Computed values

ordered Sn0.25Si0.75S2 (P-4) by HSE => computed band gap 3.51 eV
LiScAl2 (Fm-3m) by GGA-PBE => density 2.46 g/cm³, energy above competing phases 101 meV/atom, cohesive energy 3.41 eV/atom, states at Fermi level 0.31 per eV per atom
Ti2DyNaO6 (Imm2) by r²SCAN (remark: 4f moments left out) => net magnetic moment 0.00 μB per atom
SnThF6 (P3) by r²SCAN => density 5.63 g/cm³, energy above competing phases 47 meV/atom, cohesive energy 5.44 eV/atom
Li2PS3 (P-31m) by r²SCAN => shear modulus 27 GPa, Young's modulus 66 GPa
RbBaBi (P-62m) by HSE => computed least direct gap 0.57 eV
Li2BaSn (Fm-3m) by r²SCAN, harmonic => lowest optical phonon at Γ (negative if imaginary) by r2SCAN 79 cm⁻¹, highest phonon at Γ without the LO shift by r2SCAN 248 cm⁻¹, lowest phonon among the waves that double the cell (negative if imaginary) by r2SCAN 25 cm⁻¹, most imaginary phonon (negative, or 0 if there is none) by r2SCAN 0 cm⁻¹, top of the phonon spectrum by r2SCAN 270 cm⁻¹, mean phonon frequency by r2SCAN 158 cm⁻¹
TaMn4As4F (I-4) by r²SCAN+rVV10 => largest atomic moment 3.96 μB, magnetisation 0.00 T, lead of parallel spins over the best other order -104 meV per magnetic atom